DFT results

According to DFT-r2SCAN, Sr₂Pt₃AuIn₄ (P-4m2) has an imaginary part of the dielectric constant due to interband transitions at 3 eV of 6.4 and an imaginary part of the dielectric constant due to interband transitions at 5 eV of 5.1.
At the DFT-r2SCAN level, Mo₅NiRh₆ (Immm) shows an imaginary part of the dielectric constant due to interband transitions at 0.5 eV of 144, an imaginary part of the dielectric constant due to interband transitions at 0.75 eV of 101, an imaginary part of the dielectric constant due to interband transitions at 1 eV of 78, an imaginary part of the dielectric constant due to interband transitions at 1.25 eV of 72, an imaginary part of the dielectric constant due to interband transitions at 1.5 eV of 62 and an imaginary part of the dielectric constant due to interband transitions at 2 eV of 44.
At the DFT-r2SCAN level, LaMnPdSi2 (I-4m2) shows an imaginary part of the dielectric constant due to interband transitions at 0.5 eV of 25, an imaginary part of the dielectric constant due to interband transitions at 0.75 eV of 22, an imaginary part of the dielectric constant due to interband transitions at 1 eV of 16, an imaginary part of the dielectric constant due to interband transitions at 1.25 eV of 13, an imaginary part of the dielectric constant due to interband transitions at 1.5 eV of 16 and an imaginary part of the dielectric constant due to interband transitions at 2 eV of 18.
At the r²SCAN+rVV10 level, CoRuS₂ (P-4m2) shows an imaginary part of the dielectric constant due to interband transitions at 0.5 eV of 5.9, an imaginary part of the dielectric constant due to interband transitions at 0.75 eV of 3.5, an imaginary part of the dielectric constant due to interband transitions at 1 eV of 15, an imaginary part of the dielectric constant due to interband transitions at 1.25 eV of 15, an imaginary part of the dielectric constant due to interband transitions at 1.5 eV of 14 and an imaginary part of the dielectric constant due to interband transitions at 2 eV of 19.
At the DFT-r2SCAN level, Ba₂Pd₆BP (R-3m) shows an imaginary part of the dielectric constant due to interband transitions at 3 eV of 9.5 and an imaginary part of the dielectric constant due to interband transitions at 5 eV of 5.8.
At the DFT-r2SCAN level, Ba₂Sr₃Al₅Ge (P-6m2) shows an imaginary part of the dielectric constant due to interband transitions at 0.5 eV of 16, an imaginary part of the dielectric constant due to interband transitions at 0.75 eV of 25, an imaginary part of the dielectric constant due to interband transitions at 1 eV of 35, an imaginary part of the dielectric constant due to interband transitions at 1.25 eV of 34, an imaginary part of the dielectric constant due to interband transitions at 1.5 eV of 22 and an imaginary part of the dielectric constant due to interband transitions at 2 eV of 20.
At the DFT-r2SCAN level, ordered Ba₀.₅Ca₀.₅AgZn (P-3m1) shows an imaginary part of the dielectric constant due to interband transitions at 3 eV of 3.6 and an imaginary part of the dielectric constant due to interband transitions at 5 eV of 3.0.
At the DFT-r2SCAN level, Sr₂AgZn₅ (Cmcm) shows an imaginary part of the dielectric constant due to interband transitions at 0.5 eV of 101, an imaginary part of the dielectric constant due to interband transitions at 0.75 eV of 74, an imaginary part of the dielectric constant due to interband transitions at 1 eV of 51, an imaginary part of the dielectric constant due to interband transitions at 1.25 eV of 35, an imaginary part of the dielectric constant due to interband transitions at 1.5 eV of 24 and an imaginary part of the dielectric constant due to interband transitions at 2 eV of 14.
According to DFT-r2SCAN, HfRhPdAl (F-43m) has an imaginary part of the dielectric constant due to interband transitions at 0.5 eV of 48, an imaginary part of the dielectric constant due to interband transitions at 0.75 eV of 31, an imaginary part of the dielectric constant due to interband transitions at 1 eV of 35, an imaginary part of the dielectric constant due to interband transitions at 1.25 eV of 23, an imaginary part of the dielectric constant due to interband transitions at 1.5 eV of 12 and an imaginary part of the dielectric constant due to interband transitions at 2 eV of 8.4.
According to DFT-r2SCAN, LaY₃Mg₂ (P4/mmm) has an imaginary part of the dielectric constant due to interband transitions at 3 eV of 9.0 and an imaginary part of the dielectric constant due to interband transitions at 5 eV of 3.6.
According to DFT-r2SCAN, CaYGa₄ (I-4m2) has an imaginary part of the dielectric constant due to interband transitions at 0.5 eV of 30, an imaginary part of the dielectric constant due to interband transitions at 0.75 eV of 15, an imaginary part of the dielectric constant due to interband transitions at 1 eV of 15, an imaginary part of the dielectric constant due to interband transitions at 1.25 eV of 15, an imaginary part of the dielectric constant due to interband transitions at 1.5 eV of 14 and an imaginary part of the dielectric constant due to interband transitions at 2 eV of 14.
According to DFT-r2SCAN, Zr₂Al₃ (Fdd2) has an imaginary part of the dielectric constant due to interband transitions at 3 eV of 15 and an imaginary part of the dielectric constant due to interband transitions at 5 eV of 12.